First-principles data

r2SCAN-D4//ωB97X-D3(BJ) (ωB97X-V for some structures) run on gas-phase ReCl5 + Si2H6 silylation product complex before separation into Re(SiH3)Cl4 and SiH3Cl, triplet (remark: not checked against measurements; strong spin-orbit coupling is left out) finished: H_rel (298 K, separated reactants as zero) = -68.1 kJ/mol